Compound  Space group  System  Functional  Remark  Result
inward migration of F at the TaSi₂(101̄2) surface with Si termination  -  4.9 fluorine adatoms per square nanometer (5 per cell), all left on the surface but the most weakly bound, which moves from its best buried site no deeper than 2.15 Å to its best site 2.15 to 4.3 Å deep  BEEF-vdW on rescaled rev-vdW-DF2 geometries  not checked against measurements; a host atom moved far off its site; a lower route may have been missed; the saddle leads to a state with a displaced host atom; not the effective barrier, as the route passes a lower minimum that would trap the atom  ETS − EIS without zero-point energy 1.02 eV
a-InZnO (In:Zn = 5:1)  -  O atom (neighbours Zn at 1.99 Å (which has 4 O), In at 2.17 Å (6 O), In at 2.22 Å (5 O), In at 2.23 Å (6 O)), sample 3, generated by quenching, no defect introduced, smeared by 1 eV, energy axis anchored to the peak position measured for ZnO  r2SCAN with half a core hole  such values missed their lab check; a learned potential made the glass  O K-edge onset energy (σ = 0.25 Mb) 531.46 eV; center of mass of the O K-edge XAS spectrum between 528 and 548 eV 538.38 eV; energy of the 1st of 2 peaks in the oxygen K-edge X-ray absorption spectrum 534.1 eV; O K-edge photoabsorption peak location (no. 2 of 2) 538.5 eV
2H-AlN  -  Mg replacing Al adjacent to C replacing N, charge -1, spin 1/2, about C3v symmetry, nucleus: Al with 4 N at 1.86 to 1.91 Å, 4.92 Å from the atom with the most spin, mean of 3 alike  HSE06  the isotropic part lacks core polarization  ²⁷Al principal hyperfine constant Aii (smallest in magnitude) 1.19 MHz; principal ²⁷Al hyperfine coupling of second-largest magnitude 1.40 MHz; principal ²⁷Al hyperfine coupling of largest magnitude 2.67 MHz
SiHI₂(ads) → SiI₂(ads) + H(ads) on Si-terminated Mo₅Si₃(110)  -  -  harmonic transition-state theory on RPBE//rev-vdW-DF2  -  log10(k1/s⁻¹), forward step, T = 200 °C 6.3; log10(k1/s⁻¹), forward step, T = 300 °C 7.6; log10(k1/s⁻¹), forward step, T = 400 °C 8.4; log10 of the reverse rate constant in s⁻¹ at 300 °C, per site at unit coverages 5.9
single Ge atom adsorbed on Ag(100)  -  -  r2SCAN+rVV10  -  minimum adatom–Ag distance in the ground-state adsorption geometry 2.56 Å; Δz from the clean surface's topmost atom, at the most stable binding site 1.45 Å; QTAIM (Bader) charge at the minimum-energy site 0.13 e; adatom local spin magnetic moment, magnitude, by Hirshfeld analysis at the energetically most favourable site 0.00 Bohr magnetons
surface reaction CH₃OH* → CH₃* + OH* on Rh(111) precovered with 1.9 (EtCp)/nm²  -  surface cell area 1.57 nm²  optB88-vdW//rev-vdW-DF2  the same calculation in rev-vdW-DF2 missed its lab check on clean surfaces' barriers  forward barrier Ea,fwd, referenced to the adsorbed reactant 2.09 eV; reverse reaction barrier with respect to separately adsorbed products 2.22 eV; transition-state energy referenced to the vapor-phase reactant 1.40 eV
HCO adsorbed on Ir(211) precovered with 12.8 F per nm²  -  1.09 nm² cell  RPBE//rev-vdW-DF2  the same calculation in rev-vdW-DF2 missed its lab check on clean surfaces; the layer rearranges into a higher form than its reference, and a lower one may exist  formation energy relative to CH₄(g), H₂O(g) and H₂(g) 3.00 eV; change in adsorption energy relative to the clean surface (positive = weaker binding) 1.82 eV
Ta2N  P-3m1  free-standing 0.65 nm diameter [0001] nanowire, 12 atoms per repeat, as Ta8N4  PBEsol + non-self-consistent spin-orbit coupling on rescaled r2SCAN geometries  run without spin, though it may be magnetic  DOS at EF 1.03 states/(eV atom)
uncovered (0001) face of ruthenium  -  surface Ru atom (bonded to H and 9 Ru, and to 2 C of the adsorbate; 0.1 Å above the adsorbate-free surface's top heavy atom) beside intact adsorbed Ru(acac)3, adsorption density 0.63 nm⁻²  r2SCAN ΔSCF on r2SCAN+rVV10 geometries  its lab check passed, but had no case like this; partly dissociated, with a bond stretched by over 18%  EB(Ru 3d5/2) (EF = 0, calibrated to one experimental line) 279.68 eV; ΔBE(Ru 3d5/2) vs. the substrate peak -0.31 eV; initial-state contribution to the Ru 3d5/2 core-level shift relative to the substrate peak -0.31 eV; Ru 3d5/2 final-state shift vs. the substrate line 0.00 eV
hydroxylated monoclinic HfO2(001), with 7.6 bridging OH per nm²  -  C atom (bonded to H and 2 C) of intact adsorbed hexafluoroacetylacetone (enol), coverage 0.95 per nm²  r2SCAN+rVV10  at best metastable, as a reacted form is lower  bond length d(C-H) 1.08 Å; minimum C–C bond length 1.35 Å; largest bonded C–C distance 1.50 Å; vertical distance above the highest heavy atom of the adsorbate-free surface 2.0 Å
layer of SiO₂ on top of Si₃N₄  -  Si atom (bonded to 4 N at 1.73 to 1.80 Å; 1.7 Å from the defect's centre; 3.8 Å into the amorphous Si3N4 from the interface) at an N dangling bond (backed by two Si) (charge 0; spin moment 1 μB; 4.4 Å into the amorphous Si3N4 from the interface) in a stack  HSE06  one small model of the interface  IAO partial charge on Si in the ground state 1.49 e
N,F-codoped polar orthorhombic HfO₂ (Pca2_1) with N on 1.56% and F on 1.56% of the anion sites  -  stress-free Hf₃₂O₆₂NF supercell, uniform polarization switching with interchange of the polar and nonpolar layers  r²SCAN  not checked against measurements; another path to the same state is lower  activation barrier for ferroelectric switching 76.6 meV per formula unit